We ran SevenNet-0 (machine-learned potential) on the (11-20) face of CuPt-ordered GaP0.5As0.5 (7.8 Å film) and found that its surface energy is 0.61 J/m2. We ran r2SCAN on the (1 0 0) face of tetragonal ordered Mg0.75Zn0.25O (space group P4/nmm, #129) (7.5 Å film) and found that its surface energy is 2.29 J/m2. When the (0 1 0) face of monoclinic strontium disulfide (space group C2/c, #15) (9.0 Å film) is calculated with MACE-MPA-0 (machine-learned potential), the surface energy is 0.71 J/m2. When the (11-20) face of rhombohedral Pt3Ni4 intermetallic (space group R-3m, #166) (6.6 Å film) is calculated with PET-OMat-S (machine-learned potential), the surface energy is 2.04 J/m2. We ran r2SCAN+SOC on the (100) surface of PdPtGe (space group I-4m2) (6.0 Å film) (remark: doubtful: it includes the strain energy of another functional's geometry) and found that its surface energy is 1.25 J/m2. When the (10-10) face of trigonal MnCo intermetallic (space group P-3m1, #164) (6.3 Å film) is calculated with PET-OMat-S (machine-learned potential), the surface energy is 2.53 J/m2. When the (1 0 0) face of triclinic CsTiSeS2 (space group P-1, #2) (21.5 Å film) is calculated with GAM (remark: doubtful: it includes the strain energy of another functional's geometry), the surface energy is 0.18 J/m2. When the (0 1 0) face of orthorhombic lanthanum chromium sulfide LaCrS3 (space group Pnma, #62) (3.8 Å film) is calculated with PET-OMat-S (machine-learned potential), the surface energy is 0.44 J/m2. When the (1 0 0) face of tetragonal HfZrMo intermetallic (space group I4mm, #107) (8.4 Å film) is calculated with r2SCAN+SOC, the surface energy is 2.08 J/m2. We ran PBEsol on the (1 0 0) face of tetragonal tungsten chromium boride WCrB2 (space group I4_1md, #109) (6.0 Å film) and found that its surface energy is 4.15 J/m2. We ran optB88-vdW on the (1 1 0) face of orthorhombic lutetium aluminum silicide LuAlSi (space group Cmcm, #63) (14.7 Å film) (remark: doubtful: it includes the strain energy of another functional's geometry) and found that its surface energy is 1.57 J/m2. When the (1 1 1) face of cubic francium tantalum chloride Fr2TaCl6 (space group Fm-3m, #225) (6.0 Å film) is calculated with PET-MAD-S 1.6 (machine-learned potential), the surface energy is 0.13 J/m2. When the (1 0 0) face of orthorhombic magnesium iridium phosphide MgIrP (space group Pnma, #62) (12.7 Å film) is calculated with r2SCAN+SOC (remark: doubtful: it includes the strain energy of another functional's geometry), the surface energy is 1.33 J/m2. When the (1 1 0) face of tetragonal RhPt intermetallic (space group I4_1/amd, #141) (9.5 Å film) is calculated with vdW-DF-cx (remark: doubtful: it includes the strain energy of another functional's geometry), the surface energy is 2.77 J/m2. When the (010) surface of ZnTiO3 (space group P-1) (9.7 Å film) is calculated with SevenNet-l3i5 (machine-learned potential), the surface energy is 0.54 J/m2. When the (0001) face of hexagonal Au2In3 intermetallic (space group P6_3/mmc, #194) (19.9 Å film) is calculated with PET-OMAD-S (machine-learned potential), the surface energy is 0.64 J/m2.